1. Ga<sub>3</sub>Ca<sub>4</sub>Si<sub>5</sub> (#42): r2SCAN, from the optical spectrum plasma energy of the free electrons 4.17 eV
2. ThHg6 (P4/mmm): r2SCAN shear modulus 18 GPa, Young's modulus 49 GPa
3. AlTlO<sub>2</sub> (#155): r2SCAN density-of-states mass of the electrons 3.00 mₑ, electron mass in the lightest direction 0.43 mₑ, electron mass in the heaviest direction 4.55 mₑ, electrons' distance to the next band at their edge 1.66 eV, density-of-states mass of the holes 1.44 mₑ, hole mass in the lightest direction 1.03 mₑ
4. LaZn2Sn2 (I4/mmm): PBEsol magnetic moment 0.00 μB per atom